Simulation summary

Q: What does LDA give for polar orthorhombic ZrO₂ (space group 29) with a cation-site Sn fraction of 18.8% (cell and ions relaxed to zero stress, single Zr₂₆Sn₆O₆₄ SQS cell, single-domain state, 1 along the long axis, 3 along P measured from the fluorite phase) (remark: not checked against measurements)?
A: The piezoelectric stress constant e33 is -2.64 C/m², the piezoelectric stress constant e31 is -2.91 C/m², the piezoelectric stress constant e32 is -2.22 C/m², the piezoelectric stress constant e15 is -0.40 C/m² and the piezoelectric stress constant e24 is 0.45 C/m².

Q: What does r2SCAN + Boltzmann transport give for D513 Ni2Al3(11-20) under a thin melt-quenched TiN layer (layer with 44 atoms nm⁻², mean of 2 structures, cell cross-section 135 Å²) (remark: this method missed its lab check on pure metals; a learned potential made the layer; so thin a layer can crystallize, which makes the result depend on the cell)?
A: The 1 - p (0 for a specular surface) is 0.826, the excess resistivity × film thickness per surface, thick-film limit, mean over current directions is 25.12 μΩ cm nm, the (ρ − ρ_bulk)·d per surface of a thick film, current parallel to [0001] is 31.24 μΩ cm nm and the (ρ − ρ_bulk)·d per surface of a thick film, current parallel to [11̄00] is 19.01 μΩ cm nm.

Task: estimate the r2SCAN+rVV10 result for Mn on W's site in 2H-WS2 (P63/mmc).
Answer: Bader charge of the Mn atom in charge state +1 0.96 e, Bader charge of the Mn atom in charge state 0 1.05 e, Bader charge of the Mn atom in charge state -1 1.09 e and Bader charge of the Mn atom in charge state -2 1.13 e

Q: What does HSE06-D3(BJ)//r2SCAN+rVV10 give for the reaction O-H* + HfCp2Cl2 → O-Hf(C5H5)Cl2* + CpH (HfCp2Cl2 = dichlorobis(cyclopentadienyl)hafnium) on amorphous SiO2 with 4.1 OH per nm² (1.45 nm² cell) (remark: r2SCAN+rVV10 missed its lab check on barriers; a higher saddle may lie on the way; one patch of a glass that a learned potential made; the slab has a lower form)?
A: The apparent barrier (transition state vs. separated reactants) is 0.12 eV.

Q: What does r²SCAN give for an unsupported 0.64-nm-thick nanosheet with (110) faces, made of IrAl (Pm3̄m, No. 221) (3-atomic-layer slab, ordered N adsorption on the top side at a coverage of 7.9 × 10¹⁴ atoms/cm², conduction along [11̄0] at 300 K) (remark: not checked against measurements; the adsorbed layer is unstable against desorbing as molecules)?
A: The Sharvin conductance per unit width is 5.61 G₀/nm, the Sharvin conductance per unit area is 0.685 ×10¹⁵ S/m², the ballistic conductance per unit area relative to bulk is 2.24, the conductivity relative to bulk at the same constant relaxation time is 1.27 and the G_bal/G_bal,clean along the same crystal direction is 0.809.

Task: estimate the r2SCAN+rVV10 result for one gallium atom on free-standing monolayer 1H-MoS₂ with a vacancy of one molybdenum and all its six sulfur neighbours (at its adsorption site).
Answer: Bader charge on the Ga atom -0.16 e, Hirshfeld spin moment of Ga 0.02 μB, total spin moment of the cell 1 μB and shortest Ga-Mo distance 2.96 Å

Task: estimate the optB88-vdW//rev-vdW-DF2 result for the reaction Ni(CH2CHCH2)(Cp)* + H* → Ni(CH2CHCH2)* + CpH* on Ni-terminated δ-Ni2Si(100) (axes b < a < c) (remark: this method puts whole depositions too far uphill).
Answer: reaction energy with each species adsorbed separately -0.51 eV

Task: estimate the HSE result for Zn on Si's site next to interstitial Na in diamond cubic Si (Fd-3m) (in its lowest form at each charge).
Answer: ε(−/0) − Ev 0.30 eV, shift per unit pressure of the (0/-1) defect level measured from the valence band edge, ET − EV -8 meV/GPa and pressure coefficient of the depth of the (0/-1) charge transition level below the conduction band edge -10 meV/GPa

Task: estimate the r2SCAN-D4/SMD//B3LYP-D4 result for the aqueous oxidation of the Si-H bond of Si-H at a corner of a ten-atom cage cut from silicon and capped with H, as on a (111) face (a cluster model of silicon) by HO2⁻ (3 additional explicit water molecules, 1 M etchant, stepwise oxidation) (remark: this method missed its lab check; the change with temperature is unreliable).
Answer: log10 of the Eyring rate constant per bond (s⁻¹) at 80 °C and 1 M etchant 5.7

Q: What does ωB97M-V//ωB97X-D3(BJ) give for gaseous SnCl3(NH2) (name: amidotrichlorotin)?
A: The positive-ion energy change on relaxing from the neutral's geometry is -0.97 eV and the anion relaxation energy (E_relaxed − E_neutral geometry) is -1.41 eV.

Q: What does r²SCAN give for lanthanum nickel carbide (Amm2, No. 38) (r2SCAN-relaxed structure, a < b < c)?
A: The average Fermi velocity is 3.39 ×10⁵ m/s.

Task: estimate the harmonic transition-state theory on RPBE//rev-vdW-DF2 result for the reaction RhCl(CO)2* → RhCl(CO)* + CO* on Al/Rh-terminated RhAl(110) (remark: it probably has a faster way to split).
Answer: log10 of the forward rate constant in s⁻¹ at 200 °C 11.0, log10 of the forward rate constant in s⁻¹ at 300 °C 11.4, log10 of the forward rate constant in s⁻¹ at 400 °C 11.6, log₁₀(k_−1/s⁻¹), reverse step, per site with θ = 1 for each reacting adsorbate, T = 300 °C 3.5 and log10 of the reactive sticking probability at 300 °C 0.0